Computed values

| crystal | symmetry | theory | result |
|---|---|---|---|
| Ru3NiSb8 | P2/m, monoclinic | r²SCAN | computed band gap 0.0 eV |
| InGa2F9 | P321 | r²SCAN | energy above hull 25 meV/atom; cohesive energy 4.18 eV/atom; density 4.65 g/cm³ |
| KNa4Cu3Cl12 | Im-3 | r²SCAN | site moments (Cu) 0.40 μB; site moments (Cl) 0.05 μB |
| Li3AmP2 | P-3m1 | r²SCAN | mean Bader basin volume (Li) 3.5 Å³; mean Bader basin volume (Am) 21.4 Å³; mean Bader basin volume (P) 34.1 Å³ |
| cubic AlLiK2F6 | Fm-3m, cubic | r²SCAN | bulk over shear modulus 1.83; longitudinal sound speed 5.63 km/s; transverse sound speed 3.17 km/s; mean sound speed 3.53 km/s; Debye temperature 459 K; minimum lattice thermal conductivity 1.3 W/(m K) |
| LaRh2Al2 | I4/mmm | r²SCAN | field gradient Vzz (Al) -0.32 ×10²¹ V/m²; field gradient's asymmetry (Al) 0.00; quadrupole coupling size (Al) 1.13 MHz; highest NQR line (Al) 0.339 MHz |
| La5Sr | P4/mmm, tetragonal | r²SCAN | interband ε2 (3 eV) 7.6; interband ε2 (5 eV) 2.4 |
| ThBi2 | P4/nmm | r²SCAN+rVV10 | states at Fermi level with spin-orbit coupling 0.40 per eV per atom |